Calculated properties

At the BEEF-vdW level, Se5Tl2 [#12] shows an electron effective mass of 0.18 m0.

At the HSE06 level, a film, in (110) orientation, of AuZn2Zr (thickness ≈ 9 Å, Ga substituted for the outermost Zn) shows a near-Fermi-level density of states (DOS, window half-width ≈ 0.2 eV) of 0.348 states/eV per atom.

At the HSE06 level, neutral hydrogen at an interstitial site (H_i) in As2Cu3Fr3 [#166] (32-atom supercell, elemental reference states) (remark: doubtful: it includes the strain energy of another functional's geometry) shows a formation energy E_f of 1.61 eV.

At the HSE06 level, a film, in (100) orientation, of Au3CuIn (thickness t ≈ 8 Å (ordered-cell indices), Ag substitution at the outermost In sites) shows a computed band gap Eg of 0.00 eV.

At the SevenNet-0+D3(BJ) (machine-learned potential) level, BCuO2 [#122] shows an E_f of -1.49 eV per atom.

At the AM05 level, lead replacing tin (Pb_Sn) (site 3 of 4) in AuNiSn6 [#12] (site fraction 1/24) (remark: doubtful: it includes the strain energy of another functional's geometry) shows a ΔE_sub of 0.32 eV.

According to r2SCAN, Ir5TaW4 [#123] has a near-Fermi-level density of states (DOS, window half-width ≈ 0.2 eV) of 0.489 states/eV per atom.

At the HSE06 level, anti-NiAs-type NNb shows a near-Fermi-level density of states (DOS, window half-width ≈ 0.4 eV) of 0.147 states/eV per atom.

According to PBEsol, Ca3Ga2Ge2 (010) [#71] (8.9 Å thick layer) has an E_surf of 1.03 J m-2.

At the r2SCAN level, C5Hf6O (010) [#12] (14.6 Å thick layer) shows a WF of 3.66 eV.

According to MACE-MPA-0 (machine-learned potential), a neutral zirconium-on-tantalum antisite defect (Zr_Ta) (site 3 of 5) in C8Ta5Zr3 [#8] (48-atom supercell, elemental reference states) has a formation energy E_f of -0.45 eV.

At the r2SCAN level, Sn substituting for Sb (5-fold site) in La2Pd4AgSb3 [C222] (1 in 9) shows a ΔE_sub of 0.44 eV.

According to PBEsol, YZrMo4 [F-43m] has a near-Fermi-level density of states (DOS, window half-width ≈ 0.4 eV) of 0.874 states/eV per atom.

At the PBEsol level, Ge2HfNi2 (100) [#139] (5.7 Å thick layer) shows an E_surf of 2.03 J m-2.

According to LDA, Ge2NpPd2 (100) [#139] (6.2 Å thick layer) (remark: doubtful: the result may have an error that comes from the set-up or the analysis) has a maximum atom-resolved spin moment of 3.808 μ_B.

At the r2SCAN level, the (100) surface of WCoPt2 [I4/mmm] (5.7 Å film) shows a magnetic moment of 0.50 μB per atom.

According to HSE06, Ge2NbTa2 [#127] has a near-Fermi-level density of states (DOS, window half-width ≈ 0.2 eV) of 0.428 states/eV per atom.

At the r2SCAN level, rhombohedral perovskite CoLaO3 shows a computed band gap Eg of 0.47 eV. Experimentally, CoLaO3 (R-3c) has a band gap of 0.8 eV (perovskite, approximate value).

According to HISS, Te substituting for I in BeZnI4 [C2] (1 in 24) (remark: doubtful) has a computed width of the largest electronic gap close to EF of 2.190 eV.

At the r2SCAN level, Pd3Al [P4/mbm] shows a near-Fermi-level density of states (DOS, window half-width ≈ 0.4 eV) of 0.575 states/eV per atom.

According to PBEsol, a film, in (100) orientation, of TiY8 (parent-cubic {110} orientation, thickness of about 10 Å, with replacement of the outermost yttrium by scandium) has a WF of 3.26 eV.

At the r2SCAN level, BiIn (100) [#87] (12.0 Å thick layer) shows an E_surf of 0.30 J m-2.

At the r2SCAN level, zinc replacing indium (Zn_In) in thortveitite-type In2O7Si2 (site fraction 1/6) shows a computed width of the largest electronic gap close to EF of 3.565 eV and a computed energy separation between the highest filled and lowest empty states of 0.000 eV.

According to r2SCAN, the (100) surface of AlBAs2 [P-4m2] (12.8 Å film) has a conduction band minimum below the vacuum level of 4.62 eV.

At the PBEsol+D3(BJ) level, Al2Ga2Mg (100) [#139] (8.2 Å thick layer) (remark: doubtful: it includes the strain energy of another functional's geometry) shows an E_surf of 1.23 J m-2.

At the PBEsol level, Cl substituting for O (5-fold site) in Ba2CuWO6 [I4/mmm] (1 in 24) shows a ΔE_sub of 1.44 eV.

According to PBEsol, arsenic replacing tellurium (As_Te) in Ge6SSe4Te [#1] (site fraction 1/4) has a lattice parameter a of 3.906 Å, a lattice parameter b of 6.806 Å, a c-axis length of 10.63 Å, a mean dopant–neighbour distance over the 6 closest atoms of 2.714 Å and a volume change per atom of -1.990 %.

At the PBEsol level, Fe2O6ScSn [#146] shows a near-Fermi-level density of states (DOS, window half-width ≈ 0.4 eV) of 0.676 states/eV per atom, an electron spin polarization in an energy window around EF of 1.87 % and a maximum atom-resolved spin moment of 3.461 μ_B.

At the PBEsol level, NiSSe (001) [#198] (14.2 Å thick layer) shows an E_surf of 0.39 J m-2.

At the PET-OMat-S+D3(BJ) (machine-learned potential) level, a sheet of GeC [P2/m] (2 layers) shows a cleavage energy of 0.40 J m-2.

According to vdW-DF-cx, the (110) surface of MgPtAs [F-43m] (8.6 Å film) (remark: doubtful: it includes the strain energy of another functional's geometry) has an E_surf of 1.10 J m-2.

According to r2SCAN, tellurium replacing bromine (Te_Br) (site 3 of 5) in Br5CuLi4 [#160] (site fraction 1/15) has a lattice parameter a of 4.104 Å, a c-axis length of 50.91 Å, a mean dopant–neighbour distance over the 4 closest atoms of 2.538 Å and a volume change per atom of 1.619 %.